First-principles data

GGA-PBEsol run on trigonal tantalum niobium indium carbide TaNbInC [No. 164] finished: resistivity at 300 K = 20.7 μΩ cm
r²SCAN run on tetragonal titanium nitride Ti4N3 [No. 139] finished: resistivity at 300 K = 40.8 μΩ cm
GGA-PBEsol run on orthorhombic calcium rhodium nickel boride Ca2Rh3Ni2B4 [No. 69] finished: resistivity at 300 K = 21.8 μΩ cm
r²SCAN run on cubic TaVMoRh intermetallic [No. 216] finished: resistivity at 300 K = 52.0 μΩ cm